DFT results

formula, system, theory, remark, result
single Au atom on freestanding graphene containing a C monovacancy at 4% biaxial tension, at its adsorption site, r2SCAN+rVV10, this method missed its lab check, out-of-plane distance from the center plane of the sheet 1.17 angstrom
"one Ga adatom on free-standing graphene with a ring vacancy, i.e. six atoms of one hexagon missing", at its adsorption site, r2SCAN+rVV10, this method missed its lab check, out-of-plane distance from the center plane of the sheet 0.00 angstrom
"one Na atom on free-standing nanoporous graphene with a pore made by removing one carbon hexagon, its 6 rim atoms replaced by N", at its adsorption site, r2SCAN+rVV10, this method missed its lab check, out-of-plane distance from the center plane of the sheet 0.00 angstrom
K (single atom) / free-standing pristine 1L 1H-TaS2, at the transition state for crossing the sheet, rev-vdW-DF2, -, out-of-plane distance from the center plane of the sheet 0.45 angstrom; Bader charge of K 0.67 e; m_Hirshfeld(K) 0.00 μ_B; total magnetisation 0 μ_B; d_min(K–S) 2.65 angstrom; d_min(K–Ta) 3.10 angstrom
one Zr atom on free-standing graphene with a divacancy whose 4 rim atoms are replaced by N and O in turn, where it lands, r2SCAN+rVV10, this method missed its lab check, out-of-plane distance from the center plane of the sheet 0.37 angstrom
single sulfur atom on a pristine suspended single-layer 1H-WS2 membrane, at the top of the permeation barrier, r2SCAN+rVV10, bonds of the sheet break open; the guest pulls one of the sheet's atoms from its place; changing places with one of the sheet's atoms may be far easier; changing places with one of the sheet's atoms is probably far easier, vertical distance from the central plane of the sheet 0.00 angstrom; Bader charge on S -0.55 e; magnetic moment in the PAW sphere of S 0.00 μB; shortest distance from the guest S to the sheet's S 2.22 Å; shortest distance between the guest S and the W atoms of the sheet 2.23 angstrom; displacement of the most displaced sheet atom 0.76 angstrom
one Ir atom on free-standing monolayer 1H-TaS2 with one Ta vacancy, at the transition state for passing through, rev-vdW-DF2, -, out-of-plane distance from the center plane of the sheet 1.29 angstrom; Bader charge of Ir 0.17 e; m_Hirshfeld(Ir) 0.00 μ_B; total magnetisation 0 μ_B; d_min(Ir–S) 2.27 angstrom; d_min(Ir–Ta) 2.88 angstrom
one Co atom on free-standing graphene with a divacancy, at its deepest site, r2SCAN+rVV10, -, out-of-plane distance from the center plane of the sheet 0.01 angstrom; Bader charge of Co 1.02 e; d_min(Co–C) 1.90 angstrom
single Na atom on free-standing monolayer 1H-MoSe2 with a single Mo vacancy, most stable binding configuration, r2SCAN+rVV10, -, out-of-plane distance from the center plane of the sheet 0.00 angstrom; Bader charge of Na 0.81 e; m_Hirshfeld(Na) 0.01 μ_B; total magnetisation 1 μ_B; d_min(Na–Se) 2.71 angstrom; d_min(Na–Mo) 3.37 angstrom
"one Hf atom on free-standing nanoporous graphene with a pore made by removing one carbon hexagon, its 6 rim atoms replaced by O", at its adsorption site, r2SCAN+rVV10, this method missed its lab check, out-of-plane distance from the center plane of the sheet 0.01 angstrom
one Hf atom on a free-standing pristine PtS2 monolayer with the octahedral 1T structure, most stable binding configuration, r2SCAN+rVV10, -, out-of-plane distance from the center plane of the sheet 0.33 angstrom; Bader charge of Hf 2.16 e; m_Hirshfeld(Hf) 0.00 μ_B; total magnetisation 0 μ_B; d_min(Hf–S) 2.43 angstrom; d_min(Hf–Pt) 2.51 angstrom
one K atom on free-standing pristine monolayer 1H-NbS2, where it lands, rev-vdW-DF2, the same calculation in r2SCAN+rVV10 missed its lab check, out-of-plane distance from the center plane of the sheet 3.92 angstrom
"Ru single atom + V_S(top) + V_S(bottom), nearest pair, in free-standing 1T-PtS2 monolayer", at the transition state for crossing the sheet, r2SCAN+rVV10, -, out-of-plane distance from the center plane of the sheet 1.86 angstrom; Bader charge of Ru 0.68 e; m_Hirshfeld(Ru) 2.67 μ_B; total magnetisation 4 μ_B; d_min(Ru–S) 2.35 angstrom; d_min(Ru–Pt) 2.46 angstrom
Na (single atom) / free-standing pristine 1L 1H-WSe2, at the transition state for crossing the sheet, r2SCAN+rVV10, -, out-of-plane distance from the center plane of the sheet 0.27 angstrom; Bader charge of Na 0.77 e; m_Hirshfeld(Na) 0.01 μ_B; total magnetisation 1 μ_B; d_min(Na–W) 2.40 angstrom; d_min(Na–Se) 2.42 angstrom
single Pd atom on free-standing monolayer 1H-MoS2 with a single Mo vacancy, at the transition state for crossing the sheet, r2SCAN+rVV10, -, out-of-plane distance from the center plane of the sheet 0.42 angstrom; Bader charge of Pd 0.33 e; m_Hirshfeld(Pd) 0.00 μ_B; total magnetisation 0 μ_B; d_min(Pd–S) 2.27 angstrom; d_min(Pd–Mo) 3.10 angstrom
"Ag on free-standing 1L h-BN with an H-passivated single-ring hexavacancy, one H on each of its 6 edge atoms", at its adsorption site, r2SCAN+rVV10, this method missed its lab check, out-of-plane distance from the center plane of the sheet 2.11 angstrom